{"compound": "YGa3N4", "space_group": "R3m, #160", "method": "DFT-PBEsol", "remark": "without LO-TO splitting", "maximum zone-center phonon frequency (no LO-TO splitting) [1/cm]": 719}
{"compound": "TlGa2AlAs4", "space_group": "I-42m", "method": "hybrid DFT (HSE06)", "remark": "without LO-TO splitting", "maximum zone-center phonon frequency (no LO-TO splitting) [1/cm]": 372}
{"compound": "NbSnSSe3", "space_group": "P3m1, #156", "method": "r2SCAN+D3(BJ)", "remark": "without LO-TO splitting", "maximum zone-center phonon frequency (no LO-TO splitting) [1/cm]": 333}
{"compound": "CdInSbSe", "space_group": "R3m, #160", "method": "SevenNet-l3i5 (machine-learned potential)", "remark": "without LO-TO splitting", "maximum zone-center phonon frequency (no LO-TO splitting) [1/cm]": 188}
{"compound": "VMo2S5Se", "space_group": "P3m1, #156", "system": "in the WMo2S5Se lattice", "method": "rVV10", "remark": "without LO-TO splitting", "maximum zone-center phonon frequency (no LO-TO splitting) [1/cm]": 437}
{"compound": "fluorite-type PtSn2", "space_group": "Fm-3m, #225", "method": "PET-OMAD-S (machine-learned potential)", "remark": "without LO-TO splitting", "maximum zone-center phonon frequency (no LO-TO splitting) [1/cm]": 142}
{"compound": "Ca2Co2BSi", "space_group": "Immm, #71", "system": "(100) in-plane biaxial strain of -3%", "method": "DFT (r2SCAN)", "remark": "without LO-TO splitting", "maximum zone-center phonon frequency (no LO-TO splitting) [1/cm]": 889}
{"compound": "Zr2Ti2PbGa", "space_group": "I4mm", "method": "DFT-PBEsol", "remark": "without LO-TO splitting", "maximum zone-center phonon frequency (no LO-TO splitting) [1/cm]": 267}
{"compound": "BaSr3Co2Pd2N2", "space_group": "Fmmm", "system": "+1% biaxial strain in the (010) plane", "method": "DFT-PBEsol", "remark": "without LO-TO splitting", "maximum zone-center phonon frequency (no LO-TO splitting) [1/cm]": 817}
{"compound": "Ca3ZnO4", "space_group": "Cmmm", "system": "-0.8% uniaxial strain along [001]", "method": "DFT (r2SCAN)", "remark": "without LO-TO splitting", "maximum zone-center phonon frequency (no LO-TO splitting) [1/cm]": 530}
{"compound": "CdHg3S4", "space_group": "P-43m", "system": "on the lattice of MgHg3S4", "method": "DFT-PBEsol", "remark": "without LO-TO splitting", "maximum zone-center phonon frequency (no LO-TO splitting) [1/cm]": 287}
{"compound": "Sc2Te2S", "space_group": "R-3m, #166", "method": "vdW-DF-C09", "remark": "without LO-TO splitting", "maximum zone-center phonon frequency (no LO-TO splitting) [1/cm]": 278}
{"compound": "Mg3VO4", "space_group": "P2/c, #13", "system": "(100) in-plane biaxial strain of -3.6%", "method": "hybrid DFT (HSE06)", "remark": "without LO-TO splitting", "maximum zone-center phonon frequency (no LO-TO splitting) [1/cm]": 637}
{"compound": "InGa3As3Sb", "space_group": "Pm, #6", "method": "DFT-PBEsol", "remark": "without LO-TO splitting", "maximum zone-center phonon frequency (no LO-TO splitting) [1/cm]": 245}
{"compound": "Ag3SO4F", "space_group": "P-43m", "system": "at 16 GPa", "method": "HISS", "remark": "without LO-TO splitting", "maximum zone-center phonon frequency (no LO-TO splitting) [1/cm]": 1206}
{"compound": "Al6Ge5", "space_group": "R-3c, #167", "method": "DFT (r2SCAN)", "remark": "without LO-TO splitting", "maximum zone-center phonon frequency (no LO-TO splitting) [1/cm]": 345}